Calculated properties

[RPBE//rev-vdW-DF2] the reaction CH2CHCH2* + O* → CH2CHCH* + OH* on Ni(111) (remark: not checked against measurements): reaction energy (each species adsorbed separately) = 0.25 eV
[HSE06 ΔSCF on r2SCAN geometries] monoclinic HfO2 in #14, N_i–N_i center, charge +2, on the O site with 3 Hf at 2.04 to 2.14 Å, atom: O with 1 N at 1.31 Å and 3 Hf at 2.12 to 2.72 Å, 1.3 Å from the defect (remark: such values missed their lab check): core-level O 1s binding-energy shift (relative to the same site in the perfect crystal) = 3.87 eV, core-level O 1s binding-energy shift (relative to the mean over O's sites in the perfect crystal) = 3.61 eV